First-principles data

HgVAl4Se8 [F-43m] by PET-OMat-S (machine-learned potential) -> bulk modulus K 64 GPa
YScN₂ [P4/mmm, No. 123] by DFT (PBEsol) -> bulk modulus K 186 GPa
CaCd₃Zn₂O₆ [P3m1, No. 156] by MACE-MPA-0 (machine-learned potential) -> bulk modulus K 92 GPa
CdIn₂SnO₆ [P-6m2, No. 187] by MACE-MPA-0 (machine-learned potential) -> bulk modulus K 93 GPa